MACE-MPA-0+D3(BJ) (machine-learned potential) predicts that Ag3AsO3 [#161] ((0001)-plane biaxial strain: +1.5%) has an energy difference ΔE with respect to the unstrained lattice of 1.794 meV per atom and an average in-plane stress (tensile positive) of 1.294 GPa.
EAM (force field) predicts that PdCu2Al3 [#123] ((001)-plane biaxial strain: +0.8%) (remark: doubtful: it relaxed to a cell whose proportions differ from the given one's by over 8%) has an energy difference ΔE with respect to the unstrained lattice of 0.604 meV per atom and an average in-plane stress (tensile positive) of 0.803 GPa.
EAM (force field) predicts that CoCu2Al4 [C2/m] (+1% biaxial strain in the (001) plane) (remark: doubtful: it relaxed to a cell whose proportions differ from the given one's by over 8%) has an energy difference ΔE with respect to the unstrained lattice of 1.108 meV per atom and an average in-plane stress (tensile positive) of 1.216 GPa.
LAK predicts that Sc3InN4 [Pm-3m] (+2% biaxial strain in the (001) plane, other dimensions held) has an energy difference ΔE with respect to the unstrained lattice of 12.56 meV per atom and an average in-plane stress (tensile positive) of 8.228 GPa.
PBEsol gives CuAu-ordered copper indium disulfide [#115] (+1.6% biaxial strain parallel to (001), zero out-of-plane strain) an energy difference ΔE with respect to the unstrained lattice of 4.863 meV per atom and an average in-plane stress (tensile positive) of 2.448 GPa.
SevenNet-l3i5 (machine-learned potential) predicts that Ba2Nb5O9 [#123] ((100)-plane biaxial strain: +2.25%) has an energy difference ΔE with respect to the unstrained lattice of 14.37 meV per atom and an average in-plane stress (tensile positive) of 7.018 GPa.
MACE-MPA-0 (machine-learned potential) gives EuPtGe3 [#107] (+2.25% shear, axes [100] and [001]) an energy difference ΔE with respect to the unstrained lattice of 1.277 meV per atom and a shear stress component of 0.878 GPa.
PET-OMat-S (machine-learned potential) predicts that In4Al3Sb2As5 [#160] ((10-10)-plane biaxial strain: -0.8%) has an energy difference ΔE with respect to the unstrained lattice of 1.181 meV per atom and an average in-plane stress (tensile positive) of -0.810 GPa.